Simulation summary

α-cristobalite SiO2(101) with 4.9 Q³ silanols/nm², O atom (in C2H6InO3; bonded to 2 O) of the adsorbed product of the step O-InMe2* + O3 → O-InMe(CH2-OOOH)* (earlier: InMe3 binds at O-H and loses Me as CH4), coverage 0.61 per nm² by r2SCAN+rVV10 (remark: the product may have lower forms) → shortest bond length O-O 1.44 Å, longest bond length O-O 1.45 Å, height above the adsorbate-free surface's top heavy atom 2.2 Å